First-principles data

| compound | case | functional | remark | reactive adsorption energy from the gas (negative if exothermic) [eV] |
|---|---|---|---|---|
| InMe3 adsorbed on bare α-Al2O3(0001) | coverage 0.73 per nm², reacted: split into InCH3 (on O) and 2 × CH3 (on Al), 2 In-C bonds opened | rev-vdW-DF2//r2SCAN+rVV10 | not checked against measurements; other products may be lower | -2.88 |
| 1,3-dimethylimidazol-2-ylidene adsorbed on α-cristobalite SiO2(101) with 4.9 single silanols per nm² | coverage 0.61 per nm², reacted: C5H9N2 (with H from the surface, unbound) | HSE06-D3//r2SCAN+rVV10 | the same calculation in r2SCAN+rVV10 missed its lab check | -1.73 |
| B2H6 adsorbate on a hydroxylated monoclinic HfO2(-111) surface with terminal and bridging OH coverages of 2.3 and 2.3 per nm², respectively | coverage 0.76 per nm², reacted: 1 of its B on 1 O, 2 of its H on 1 Hf, rearranged, and in the adsorbate 1 B-H bond opened | RPBE-D3//r2SCAN+rVV10 | not checked against measurements; other products may be lower | -0.97 |
| acetic acid adsorbed on Si(100)-(2×1), with one NH2 and one H on each dimer, and every NH2 on the same side of the row | coverage 0.85 per nm², reacted: 1 of its O on 1 Si, 1 of its C on 1 Si, inserted into a surface bond, and in the surface 1 Si-Si bond opened | ωB97M-V//r2SCAN+rVV10 | not checked against measurements; other products may be lower | -1.17 |
| WF6 on an unpassivated Si0.5Ge0.5(100) film surface, buckled dimers, primitive (2×2) reconstruction | coverage 0.82 per nm², reacted: split into WF5 (on Ge and Si) and F (on Si), 1 W-F bond opened | HSE06-D3//r2SCAN+rVV10 | the same calculation in r2SCAN+rVV10 missed its lab check; one random arrangement of the alloy; other products may be lower | -2.19 |
| XeF2 adsorbed on bare Rh(111) | coverage 1.01 per nm², reacted: split into Xe (on Rh) and 2 × F (on Rh), 2 Xe-F bonds opened | vdW-DF2 | the same calculation in r2SCAN+rVV10 missed its lab check | -3.99 |